Formula, Space group, Theory, Remark, Result
Lu2TeH4, R-3m, r²SCAN, -, elastic constant C13 29.25 GPa; elastic constant C33 195.8 GPa; elastic constant C44 51.23 GPa; Poisson's ratio (Hill average) 0.203; longitudinal speed of sound in a polycrystal 4.304 km/s; transverse speed of sound in a polycrystal 2.627 km/s
AgFeSb, P4/nmm, GGA-PBEsol, -, elastic constant C13 65.66 GPa; elastic constant C33 176.1 GPa; elastic constant C44 15.83 GPa; largest spin moment on one atom 2.426 μB; Poisson's ratio (Hill average) 0.369; longitudinal speed of sound in a polycrystal 3.927 km/s
CuIr₂Ru, P4/mmm, GGA-PBEsol, -, elastic constant C13 220.3 GPa; elastic constant C33 392.9 GPa; elastic constant C44 191.3 GPa; Drude plasma energy (mean over directions) 7.090 eV; Drude plasma energy (in the basal plane) 7.627 eV; Drude plasma energy (along c) 5.873 eV
AlZn₃, I4/mmm, GGA-PBEsol, -, elastic constant C13 49.45 GPa; elastic constant C33 157.3 GPa; elastic constant C44 4.24 GPa; Drude plasma energy (mean over directions) 11.77 eV; Drude plasma energy (in the basal plane) 11.93 eV; Drude plasma energy (along c) 11.45 eV
CaNaTeI, R3m, GGA-PBEsol, -, elastic constant C13 13.55 GPa; elastic constant C33 29.54 GPa; elastic constant C44 10.84 GPa; Poisson's ratio (Hill average) 0.270; longitudinal speed of sound in a polycrystal 3.056 km/s; transverse speed of sound in a polycrystal 1.715 km/s
NiPdIn₂, P4/mmm, HISS, -, elastic constant C13 118.3 GPa; elastic constant C33 181.2 GPa; elastic constant C44 72.59 GPa; Poisson's ratio (Hill average) 0.342; longitudinal speed of sound in a polycrystal 4.485 km/s; transverse speed of sound in a polycrystal 2.195 km/s
RbClF, I4/mmm, PBEsol+D3(BJ), -, elastic constant C13 11.79 GPa; elastic constant C33 85.06 GPa; elastic constant C44 5.91 GPa; Poisson's ratio (Hill average) 0.314; longitudinal speed of sound in a polycrystal 3.732 km/s; transverse speed of sound in a polycrystal 1.944 km/s
AlAgPd₂, P4/mmm, GGA-PBEsol, -, elastic constant C13 140.2 GPa; elastic constant C33 190.9 GPa; elastic constant C44 81.63 GPa; Poisson's ratio (Hill average) 0.343; longitudinal speed of sound in a polycrystal 4.875 km/s; transverse speed of sound in a polycrystal 2.384 km/s
NbAlSr₂O₆, I4/m, r²SCAN, doubtful, elastic constant C13 117.8 GPa; elastic constant C33 319.5 GPa; elastic constant C44 128.6 GPa; Poisson's ratio (Hill average) 0.239; longitudinal speed of sound in a polycrystal 7.869 km/s; transverse speed of sound in a polycrystal 4.606 km/s
PbPtWO6, P312, GGA-PBEsol, -, elastic constant C13 72.64 GPa; elastic constant C33 95.58 GPa; elastic constant C44 40.86 GPa; Poisson's ratio (Hill average) 0.328; longitudinal speed of sound in a polycrystal 4.157 km/s; transverse speed of sound in a polycrystal 2.101 km/s
Sn₃ZrS₇Se, P3m1, rVV10, -, elastic constant C13 14.95 GPa; elastic constant C33 35.05 GPa; elastic constant C44 9.53 GPa; Poisson's ratio (Hill average) 0.259
AlWTi, I4mm, GGA-PBEsol, -, elastic constant C13 120.3 GPa; elastic constant C33 232.0 GPa; elastic constant C44 99.70 GPa; Drude plasma energy (mean over directions) 3.413 eV; Drude plasma energy (in the basal plane) 3.872 eV; Drude plasma energy (along c) 2.227 eV
BeCd₄S₄Se, R3m, GGA-PBEsol, -, elastic constant C13 46.63 GPa; elastic constant C33 119.8 GPa; elastic constant C44 15.48 GPa; Poisson's ratio (Hill average) 0.384; longitudinal speed of sound in a polycrystal 4.149 km/s; transverse speed of sound in a polycrystal 1.800 km/s
LuYPAsO₈, I4̄m2, GGA-PBEsol, -, elastic constant C13 98.98 GPa; elastic constant C33 343.6 GPa; elastic constant C44 68.69 GPa; Poisson's ratio (Hill average) 0.311; longitudinal speed of sound in a polycrystal 6.393 km/s; transverse speed of sound in a polycrystal 3.349 km/s
Na5CuSbAs, R3m, GGA-PBEsol, -, elastic constant C13 7.03 GPa; elastic constant C33 64.52 GPa; elastic constant C44 1.55 GPa; Poisson's ratio (Hill average) 0.373
ScRbSe₂, R3̄m, GGA-PBEsol, -, elastic constant C13 25.41 GPa; elastic constant C33 83.26 GPa; elastic constant C44 28.06 GPa; Poisson's ratio (Hill average) 0.246; longitudinal speed of sound in a polycrystal 4.184 km/s; transverse speed of sound in a polycrystal 2.430 km/s